Simulation summary

an m-HfO₂ (1̄11) slab in vacuum (P21/c, 5 cation layers) (adsorbate density 1 HF/44 Å² on each face) was studied in r2SCAN on r2SCAN+rVV10 geometries (remark: not checked against measurements; sensitive to the arrangement of H), where its unsigned vacuum potential jump ΔV_vac between opposite faces equals 0.73 eV.
Within r2SCAN on r2SCAN+rVV10 geometries, an m-ZrO₂ (1̄11) slab in vacuum (P21/c, 5 cation layers) (adsorbate density 1 HF/44 Å² on each face) (remark: not checked against measurements; sensitive to the arrangement of H) is found to have an unsigned vacuum potential jump ΔV_vac between opposite faces of 0.00 eV.
Within r2SCAN on r2SCAN+rVV10 geometries, a free-standing (001) film of 6 cation layers cut from tetragonal (P42/nmc) Hf0.5Zr0.5O2 (indexed on a 3.6 × 3.6 × 5.2 Å cell, Hf and Zr in alternate planes, with 2 NH3 taken up on each face per 26 Å² cell) (remark: not checked against measurements; it may have no barrier to the lower form; sensitive to the arrangement of H; only metastable) is found to have an unsigned vacuum potential jump ΔV_vac between opposite faces of 0.00 eV.